{"compound": "In2O3 in the amorphous state", "system": "O atom (bonded to 4 In; to 3 In without the defect; 3.94 Å from the defect) at interstitial H (charge -1; as H on metal; nearest metals In at 1.8 Å, In at 1.9 Å, In at 3.2 Å, In at 3.3 Å and In at 3.4 Å)", "method": "r²SCAN", "remark": "such values missed their lab check; a learned potential made the glass; usually not the lowest form at this charge; includes a lasting rearrangement of the glass", "quadrupole coupling C_Q of ¹⁷O [MHz]": 2.00, "field-gradient asymmetry η": 0.53}
{"compound": "low-density amorphous structure of InGaZnO4 at 5.53 grams per cubic centimetre", "system": "O atom (bonded to 3 In and 1 Zn; 3.42 Å from the defect) at an O vacancy (charge 0; the missing O was bonded to 1 In, 1 Ga and 1 Zn; nearest metals Zn at 2.2 Å, In at 2.2 Å, Ga at 2.6 Å, Zn at 3.2 Å and Zn at 3.3 Å)", "method": "HSE06 on r2SCAN geometries", "remark": "such values missed their lab check; a learned potential made the glass; it may ionize in a larger cell", "quadrupole coupling C_Q of ¹⁷O [MHz]": -1.96}
{"compound": "amorphous In-Ga-Zn oxide (In:Ga:Zn = 1:3:6)", "system": "O atom (bonded to 1 In, 1 Ga and 1 Zn; 3.25 Å from the defect) at an O vacancy holding one H (charge +1; as H on metal; the missing O was bonded to 1 In, 1 Ga and 1 Zn; nearest metals Ga at 2.0 Å, Zn at 2.3 Å, In at 2.7 Å, Zn at 3.3 Å and Zn at 3.5 Å)", "method": "HSE06 on r2SCAN geometries", "remark": "such values missed their lab check; a learned potential made the glass; includes a lasting rearrangement of the glass", "quadrupole coupling C_Q of ¹⁷O [MHz]": 4.47}
{"compound": "amorphous oxide with a metal composition of In:Ga:Zn = 5:1:6", "system": "O atom (bonded to 2 In and 1 Zn; to 2 In and 2 Zn without the defect; 2.21 Å from the defect) at an O vacancy holding two H (charge +2; as one H on metal and a hydroxyl; the missing O was bonded to 1 In, 1 Ga and 1 Zn; nearest metals Zn at 1.7 Å, Ga at 2.0 Å, In at 2.8 Å, Zn at 3.3 Å and Zn at 3.3 Å)", "method": "r²SCAN", "remark": "such values missed their lab check; a learned potential made the glass", "quadrupole coupling C_Q of ¹⁷O [MHz]": 4.93, "field-gradient asymmetry η": 0.59}
{"compound": "amorphous oxide with a metal composition of In:Ga:Zn = 2:1:1", "system": "O atom (bonded to 1 Ga and 2 Zn; 3.32 Å from the defect) at interstitial H (charge -1; as H on metal; nearest metals In at 1.8 Å, Ga at 2.4 Å, In at 2.6 Å, In at 3.2 Å and Zn at 3.4 Å)", "method": "r²SCAN", "remark": "such values missed their lab check; a learned potential made the glass; usually not the lowest form at this charge; includes a lasting rearrangement of the glass", "quadrupole coupling C_Q of ¹⁷O [MHz]": 5.34, "field-gradient asymmetry η": 0.47}
{"compound": "amorphous oxide with a metal composition of In:Ga:Zn = 1:4:1", "system": "O atom (bonded to 1 In and 2 Ga at 1.89 to 2.18 Å), quenched structure 1, no defects", "method": "LAK on r2SCAN geometries", "remark": "such values missed their lab check; a learned potential made the glass", "quadrupole coupling C_Q of ¹⁷O [MHz]": 3.66}
{"compound": "amorphous oxide with a metal composition of In:Ga:Zn = 2:1:2", "system": "O atom (bonded to 3 In; to 3 In and 1 Ga without the defect; 3.58 Å from the defect) at an O vacancy (charge +2; the missing O was bonded to 2 In, 1 Ga and 1 Zn; nearest metals Zn at 1.9 Å, Ga at 2.0 Å, In at 2.4 Å, In at 2.6 Å and Ga at 3.3 Å)", "method": "HSE06 on r2SCAN geometries", "remark": "such values missed their lab check; a learned potential made the glass", "quadrupole coupling C_Q of ¹⁷O [MHz]": 2.93}
{"compound": "Ga2O3 in the amorphous state", "system": "O atom (bonded to 3 Ga; 2.91 Å from the defect) at an O vacancy (charge 0; the missing O was bonded to 3 Ga; nearest metals Ga at 1.5 Å, Ga at 1.6 Å, Ga at 2.2 Å, Ga at 3.4 Å and Ga at 3.5 Å)", "method": "r²SCAN", "remark": "such values missed their lab check; a learned potential made the glass", "quadrupole coupling C_Q of ¹⁷O [MHz]": 5.30, "field-gradient asymmetry η": 0.48}
{"compound": "a-GaZnO (Ga:Zn = 1:5)", "system": "O atom (bonded to 3 Zn; 1.80 Å from the defect) at interstitial H (charge -1; as a hydroxyl; nearest metals Zn at 2.4 Å, Zn at 2.4 Å, Zn at 2.6 Å, Zn at 2.6 Å and Zn at 3.3 Å)", "method": "LAK on r2SCAN geometries", "remark": "such values missed their lab check; a learned potential made the glass; it may ionize in a larger cell; metals trap two of the electrons, and in HSE06 such forms are almost never as stable as charge +1; includes a lasting rearrangement of the glass", "quadrupole coupling C_Q of ¹⁷O [MHz]": 4.23}
{"compound": "a-InZnO (In:Zn = 1:5)", "system": "O atom (bonded to 1 In and 3 Zn at 1.92 to 2.11 Å), quenched structure 1, no defects", "method": "HSE06 on r2SCAN geometries", "remark": "such values missed their lab check; a learned potential made the glass", "quadrupole coupling C_Q of ¹⁷O [MHz]": -1.94}
{"compound": "amorphous oxide with a metal composition of In:Ga:Zn = 4:1:1", "system": "O atom (bonded to 4 In; 2.95 Å from the defect) at an O vacancy holding one H (charge -1; as H on metal; the missing O was bonded to 3 In and 1 Zn; nearest metals Zn at 1.6 Å, In at 2.1 Å, In at 2.2 Å, In at 3.6 Å and In at 3.7 Å)", "method": "HSE06 on r2SCAN geometries", "remark": "such values missed their lab check; a learned potential made the glass; it may ionize in a larger cell; metals trap two of the electrons, and in HSE06 such forms are almost never as stable as charge +1; includes a lasting rearrangement of the glass", "quadrupole coupling C_Q of ¹⁷O [MHz]": -1.68}
{"compound": "amorphous oxide with a metal composition of In:Ga:Zn = 3:2:1", "system": "O atom (bonded to 2 In and 1 Ga; 2.09 Å from the defect) at an O vacancy holding one H (charge -1; as H on metal; the missing O was bonded to 3 In and 1 Ga; nearest metals Ga at 1.6 Å, In at 1.7 Å, In at 2.3 Å, In at 2.5 Å and Ga at 3.7 Å)", "method": "HSE06 on r2SCAN geometries", "remark": "such values missed their lab check; a learned potential made the glass; it may ionize in a larger cell; metals trap two of the electrons, and in HSE06 such forms are almost never as stable as charge +1", "quadrupole coupling C_Q of ¹⁷O [MHz]": 5.72}
{"compound": "amorphous In-Ga-Zn oxide (In:Ga:Zn = 2:1:3)", "system": "O atom (bonded to 2 In, 1 Ga and 1 Zn; 3.29 Å from the defect) at an O vacancy (charge +2; the missing O was bonded to 2 In and 1 Zn; nearest metals Zn at 2.1 Å, In at 2.2 Å, In at 2.3 Å, In at 3.3 Å and Zn at 3.5 Å)", "method": "LAK on r2SCAN geometries", "remark": "such values missed their lab check; a learned potential made the glass; the sign means little, as η is near 1", "quadrupole coupling C_Q of ¹⁷O [MHz]": 3.50}
{"compound": "a-InGaO (In:Ga = 3:1)", "system": "O atom (bonded to 4 In; 3.98 Å from the defect) at an O vacancy (charge +2; the missing O was bonded to 3 In; nearest metals In at 2.3 Å, In at 2.4 Å, In at 2.5 Å, In at 2.8 Å and Ga at 3.7 Å)", "method": "LAK on r2SCAN geometries", "remark": "such values missed their lab check; a learned potential made the glass", "quadrupole coupling C_Q of ¹⁷O [MHz]": 2.86}
{"compound": "a-InGaO (In:Ga = 1:2)", "system": "O atom (bonded to 3 In and 1 Ga at 1.94 to 2.36 Å), quenched structure 1, no defects", "method": "r2SCAN with semicore states", "remark": "such values missed their lab check; a learned potential made the glass; the sign means little, as η is near 1", "quadrupole coupling C_Q of ¹⁷O [MHz]": -2.81}
{"compound": "amorphous Ga-Zn oxide (Ga:Zn = 2:1)", "system": "O atom (bonded to 3 Ga and 1 Zn; 3.91 Å from the defect) at interstitial H (charge -1; as a hydroxyl; nearest metals Zn at 2.4 Å, Zn at 2.5 Å, Zn at 2.6 Å, Zn at 2.8 Å and Ga at 2.8 Å)", "method": "HSE06 on r2SCAN geometries", "remark": "such values missed their lab check; a learned potential made the glass; metals trap two of the electrons, and in HSE06 such forms are almost never as stable as charge +1; includes a lasting rearrangement of the glass", "quadrupole coupling C_Q of ¹⁷O [MHz]": -3.50}
{"compound": "amorphous In-Zn oxide (In:Zn = 1:2)", "system": "O atom (bonded to 2 In and 2 Zn; 2.86 Å from the defect) at an O vacancy holding two H (charge +2; as one H on metal and a hydroxyl; the missing O was bonded to 2 In and 2 Zn; nearest metals Zn at 2.0 Å, In at 2.1 Å, In at 2.6 Å, Zn at 3.0 Å and Zn at 3.0 Å)", "method": "r²SCAN", "remark": "such values missed their lab check; a learned potential made the glass", "quadrupole coupling C_Q of ¹⁷O [MHz]": 2.08, "field-gradient asymmetry η": 0.05}
{"compound": "a-InZnO (In:Zn = 1:3)", "system": "O atom (bonded to 1 In and 3 Zn; 3.70 Å from the defect) at an O vacancy holding two H (charge +2; as one H on metal and a hydroxyl; the missing O was bonded to 3 In and 1 Zn; nearest metals Zn at 2.1 Å, In at 2.1 Å, In at 2.2 Å, In at 2.7 Å and Zn at 2.8 Å)", "method": "HSE06 on r2SCAN geometries", "remark": "such values missed their lab check; a learned potential made the glass", "quadrupole coupling C_Q of ¹⁷O [MHz]": 1.78}
{"compound": "a-InGaO (In:Ga = 1:5)", "system": "O atom (bonded to 1 In and 2 Ga at 1.82 to 2.07 Å), quenched structure 1, no defects", "method": "HSE06 on r2SCAN geometries", "remark": "such values missed their lab check; a learned potential made the glass", "quadrupole coupling C_Q of ¹⁷O [MHz]": 5.19}
{"compound": "amorphous oxide with a metal composition of In:Ga:Zn = 1:1:2", "system": "O atom (bonded to 1 In and 3 Zn at 1.93 to 2.13 Å), quenched structure 1, no defects", "method": "r2SCAN with semicore states", "remark": "such values missed their lab check; a learned potential made the glass", "quadrupole coupling C_Q of ¹⁷O [MHz]": -2.33}
{"compound": "amorphous oxide with a metal composition of In:Ga:Zn = 10:1:1", "system": "O atom (bonded to 4 In; 2.61 Å from the defect) at an O vacancy holding two H (charge 0; as two H on metals; the missing O was bonded to 4 In; nearest metals In at 2.1 Å, In at 2.2 Å, In at 2.3 Å, In at 2.3 Å and In at 3.4 Å)", "method": "r²SCAN", "remark": "such values missed their lab check; a learned potential made the glass; the sign means little, as η is near 1", "quadrupole coupling C_Q of ¹⁷O [MHz]": -2.23, "field-gradient asymmetry η": 0.90}
{"compound": "amorphous oxide with a metal composition of In:Ga:Zn = 5:1:3", "system": "O atom (of a hydroxyl; neighbours Zn at 2.01 Å (which has 4 O), In at 2.17 Å (5 O), In at 2.30 Å (6 O); H at 1.002 Å; 1.0 Å from the defect) at interstitial H (charge +1; as a hydroxyl; nearest metals Zn at 2.2 Å, Ga at 2.5 Å, In at 2.7 Å, In at 2.7 Å and In at 2.7 Å)", "method": "HSE06 on r2SCAN geometries", "remark": "such values missed their lab check; a learned potential made the glass; the structure isn't a minimum in HSE06", "quadrupole coupling C_Q of ¹⁷O [MHz]": -3.91, "field-gradient asymmetry η": 0.76}
{"compound": "a-InGaO (In:Ga = 1:1)", "system": "O atom (bonded to 3 In at 2.06 to 2.14 Å), quenched structure 4, no defects", "method": "LAK on r2SCAN geometries", "remark": "such values missed their lab check; a learned potential made the glass", "quadrupole coupling C_Q of ¹⁷O [MHz]": 3.72}
{"compound": "amorphous oxide with a metal composition of In:Ga:Zn = 2:3:1", "system": "O atom (bonded to 1 In and 2 Ga; to 2 In and 2 Ga without the defect; 2.32 Å from the defect) at an O vacancy holding one H (charge -1; as H on metal; the missing O was bonded to 2 In and 1 Ga; nearest metals Ga at 1.8 Å, In at 2.2 Å, In at 2.2 Å, Ga at 3.4 Å and In at 3.5 Å)", "method": "r²SCAN", "remark": "such values missed their lab check; a learned potential made the glass; it may ionize in a larger cell; metals trap two of the electrons, and in HSE06 such forms are almost never as stable as charge +1; includes a lasting rearrangement of the glass", "quadrupole coupling C_Q of ¹⁷O [MHz]": 3.43, "field-gradient asymmetry η": 0.80}
{"compound": "amorphous oxide with a metal composition of In:Ga:Zn = 4:2:3", "system": "O atom (bonded to 1 Ga and 3 Zn; 3.86 Å from the defect) at an O vacancy (charge +2; the missing O was bonded to 2 In, 1 Ga and 1 Zn; nearest metals Zn at 2.0 Å, In at 2.2 Å, Ga at 2.3 Å, In at 2.6 Å and Zn at 3.1 Å)", "method": "r²SCAN", "remark": "such values missed their lab check; a learned potential made the glass", "quadrupole coupling C_Q of ¹⁷O [MHz]": 2.26, "field-gradient asymmetry η": 0.75}
{"compound": "amorphous In-Ga-Zn oxide (In:Ga:Zn = 2:2:1)", "system": "O atom (bonded to 3 In at 2.13 to 2.29 Å), defect-free, quenched sample 8", "method": "LAK on r2SCAN geometries", "remark": "such values missed their lab check; a learned potential made the glass", "quadrupole coupling C_Q of ¹⁷O [MHz]": 3.75}
{"compound": "amorphous In-Ga-Zn oxide (In:Ga:Zn = 3:1:1)", "system": "O atom (bonded to 1 In, 2 Ga and 1 Zn; 3.20 Å from the defect) at an O vacancy holding two H (charge +2; as one H on metal and a hydroxyl; the missing O was bonded to 3 In and 1 Ga; nearest metals Ga at 1.7 Å, In at 2.3 Å, In at 2.6 Å, In at 2.9 Å and In at 3.3 Å)", "method": "r²SCAN", "remark": "such values missed their lab check; a learned potential made the glass", "quadrupole coupling C_Q of ¹⁷O [MHz]": 4.56, "field-gradient asymmetry η": 0.28}
{"compound": "a-GaZnO (Ga:Zn = 5:1)", "system": "O atom (bonded to 3 Ga at 1.86 to 1.94 Å), quenched structure 2, no defects", "method": "LAK on r2SCAN geometries", "remark": "such values missed their lab check; a learned potential made the glass", "quadrupole coupling C_Q of ¹⁷O [MHz]": 5.87}
{"compound": "amorphous oxide with a metal composition of In:Ga:Zn = 1:1:4", "system": "O atom (bonded to 1 In and 3 Zn at 1.92 to 2.15 Å), quenched structure 2, no defects", "method": "HSE06 on r2SCAN geometries", "remark": "such values missed their lab check; a learned potential made the glass", "quadrupole coupling C_Q of ¹⁷O [MHz]": -3.56}
{"compound": "amorphous oxide with a metal composition of In:Ga:Zn = 1:3:2", "system": "O atom (bonded to 1 Ga and 2 Zn; 3.04 Å from the defect) at an O vacancy holding one H (charge -1; as H on metal; the missing O was bonded to 2 Ga and 1 Zn; nearest metals Zn at 1.2 Å, Ga at 1.8 Å, Ga at 2.2 Å, Zn at 3.1 Å and Zn at 3.6 Å)", "method": "HSE06 on r2SCAN geometries", "remark": "such values missed their lab check; a learned potential made the glass; metals trap two of the electrons, and in HSE06 such forms are almost never as stable as charge +1; includes a lasting rearrangement of the glass", "quadrupole coupling C_Q of ¹⁷O [MHz]": 4.34}